Calculated properties

## MoS2(0001) [R3m]/SiSe2(100) [Ibam] interface
r2SCAN+rVV10 results
work of separation W_sep: 0.155 J m-2
shortest interatomic distance across the interface: 3.39 angstrom
interfacial dipole: 0.129 eV

## HfSi(110) [Pnma]/BaCu2O2(001) [I4_1/amd] interface, coincidence cell 2
r2SCAN+rVV10 results
shortest interatomic distance across the interface: 1.76 angstrom
interfacial dipole: 2.24 eV

## Fm-3m Pt(111) on C2/m HgCdO2(11-1)
r2SCAN+rVV10 with HSE06 band edges results
remark: this method failed a lab check: a barrier's change between two metals on one substrate
Schottky barrier height for electrons: 0.335 eV
Schottky barrier height for holes: 1.52 eV

## vertical WSSe/MoSe2 heterostructure of monolayers
r2SCAN+rVV10 with HSE06 band edges results
remark: this method failed a lab check: barrier for holes
valence band discontinuity ΔE_v (positive if higher in MoSe2): -0.383 eV

## HfSe3(001) [P2_1/m]/ZnO(11-20) [P6_3mc] interface
r2SCAN+rVV10 results
work of separation W_sep: 0.415 J m-2
shortest interatomic distance across the interface: 2.84 angstrom
interfacial dipole: -0.737 eV

## C2/m NbSb2(20-1) on Pnnm CuSe2(010)
r2SCAN+rVV10 results
work of separation W_sep: 0.910 J m-2
shortest interatomic distance across the interface: 2.63 angstrom
contact potential difference: -0.426 eV

## F-43m GaP(100) on I41/a SrWO4(001)
r2SCAN+rVV10 with HSE06 band edges results
valence band discontinuity ΔE_v (positive if higher in GaP): 4.15 eV
conduction band discontinuity ΔE_c (positive if higher in GaP): 0.417 eV

## Ta(110) on SrF2(111) (fluorite structure)
r2SCAN+rVV10 results
interfacial distance: 2.30 angstrom